Q: What does DFT (r2SCAN) give for NaLiZnSe2 in P3m1?
A: The effective mass of electrons is 0.17 m_e.

Q: What does MACE-MPA-0+D3(BJ) (machine-learned potential) give for CsCdGaCl₆ in P312, no. 149?
A: The V/N is 32 A^3/atom.

Q: What does DFT (r2SCAN) give for TaZr₂Mn in Immm, no. 71 (constrained to the TaNb₂Mn lattice)?
A: The mean NN distance is 2.630 Å and the mean Zr-site bond distance (CN = 14) is 2.953 Å.

Task: estimate the PET-OMAD-S+D3(BJ) (machine-learned potential) result for GaAl3N4 in P-43m (-1.5% biaxial strain in the (111) plane).
Answer: energy difference ΔE with respect to the unstrained lattice 7.053 meV/atom and half-trace of the in-plane stress tensor (compression negative) -7.325 GPa